First-principles data

tetragonal GeLi₂SrTe₄ in I4̄2m by r²SCAN+rVV10 -> energy separation between the two highest valence bands 0.46 eV
trigonal AsNaO₆Te in P3̄1c by r²SCAN shifted to the HSE06 gap -> direct absorption onset at α = 1 μm⁻¹ 5.18 eV, computed E_onset − Eg 0.41 eV, direct absorption onset at α = 10 μm⁻¹ 5.69 eV, α_dir(589 nm) 0.00 per μm, photovoltaic efficiency limit of a 0.5 μm film from direct optical transitions 0.0 %